Calculated properties

| Crystal | Symmetry | Case | Functional | Remark | Surface energy σ [J/m²] |
|---|---|---|---|---|---|
| (010)-oriented BeCd$_{2}$SeTe$_{2}$ surface | Imm2, orthorhombic | 6.4-Å-thick slab | HSE06 | - | 0.32 |
| (10$\bar{1}$1)-oriented SrAg$_{2}$Te$_{2}$ surface | P$\bar{3}$m1, trigonal | 3.5-Å-thick slab | HISS | doubtful: it includes the strain energy of another functional's geometry | 0.28 |